DFT results

| crystal | symmetry | theory | magnetic moment [μB/atom] |
|---|---|---|---|
| Au₈In₂Al | Immm | r²SCAN | 0.0 |